Computed values

| compound | space group | method | formation energy from the elements [eV per atom] |
|---|---|---|---|
| La4Br5Cl | C2/m, no. 12 | r2SCAN+rVV10 | -1.92 |
| C15H6F4Hg2N2O | P21 | r2SCAN+rVV10 | -0.16 |
| Rb2USb2S6 | C2/m, no. 12 | r2SCAN+rVV10 | -1.08 |
| Na2Cu(AsO4)(CO3) | P21/m, no. 11 | r²SCAN | -1.47 |
| ZrNi4Sn | F-43m, no. 216 | r²SCAN | -0.36 |
| Ag2ZrIn | Fm-3m | r²SCAN | -0.16 |
| La2RhS | Cmcm | r2SCAN+rVV10 | -1.56 |
| Ba3PaPu2O9 | C2/m, no. 12 | r2SCAN+U | -3.49 |